{"compound": "HfRh4Ag2Si", "space_group": "P4/mmm", "method": "r²SCAN", "elastic constant C44 [GPa]": 66.32, "Hill-averaged Poisson ratio": 0.386, "isotropic aggregate VP [km/s]": 4.836, "transverse elastic wave velocity in the polycrystal [km/s]": 2.087, "Debye temperature from elastic wave velocities [K]": 285.0}
{"compound": "CdRhTe", "space_group": "F-43m", "method": "GGA-PBEsol", "elastic constant C44 [GPa]": 17.30, "Hill-averaged Poisson ratio": 0.410, "isotropic aggregate VP [km/s]": 3.886, "transverse elastic wave velocity in the polycrystal [km/s]": 1.514, "Debye temperature from elastic wave velocities [K]": 185.2}
{"compound": "K2SrMnV2O8", "space_group": "P-3m1", "method": "PET-OMat-S (machine-learned potential)", "elastic constant C44 [GPa]": 21.53, "Hill-averaged Poisson ratio": 0.306, "isotropic aggregate VP [km/s]": 5.263, "transverse elastic wave velocity in the polycrystal [km/s]": 2.783, "Debye temperature from elastic wave velocities [K]": 375.3}
{"compound": "trigonal MoCo₃Si₅", "space_group": "P3m1", "method": "PET-OMat-S (machine-learned potential)", "elastic constant C44 [GPa]": 80.79, "Hill-averaged Poisson ratio": 0.289, "isotropic aggregate VP [km/s]": 6.788, "transverse elastic wave velocity in the polycrystal [km/s]": 3.695, "Debye temperature from elastic wave velocities [K]": 517.4}
{"compound": "tetragonal MgRePd₆", "space_group": "I4mm", "method": "PET-OMat-S (machine-learned potential)", "elastic constant C44 [GPa]": 84.15, "Hill-averaged Poisson ratio": 0.315, "isotropic aggregate VP [km/s]": 4.622, "transverse elastic wave velocity in the polycrystal [km/s]": 2.403, "Debye temperature from elastic wave velocities [K]": 322.3}
{"compound": "trigonal AuCuIn₂Sb₄", "space_group": "P3m1", "method": "PET-MAD-S 1.6 (machine-learned potential)", "elastic constant C44 [GPa]": 13.46, "Hill-averaged Poisson ratio": 0.385, "isotropic aggregate VP [km/s]": 3.123, "transverse elastic wave velocity in the polycrystal [km/s]": 1.349, "Debye temperature from elastic wave velocities [K]": 154.8}
{"compound": "rhombohedral Sc₂SbS", "space_group": "R3̄m", "method": "SevenNet-l3i5 (machine-learned potential)", "elastic constant C44 [GPa]": 42.28, "Hill-averaged Poisson ratio": 0.333, "isotropic aggregate VP [km/s]": 5.338, "transverse elastic wave velocity in the polycrystal [km/s]": 2.672, "Debye temperature from elastic wave velocities [K]": 320.9}
{"compound": "rhombohedral InAlS₃", "space_group": "R3c", "method": "MACE-MPA-0 (machine-learned potential)", "elastic constant C44 [GPa]": 25.19, "Hill-averaged Poisson ratio": 0.327, "isotropic aggregate VP [km/s]": 5.554, "transverse elastic wave velocity in the polycrystal [km/s]": 2.818, "Debye temperature from elastic wave velocities [K]": 347.3}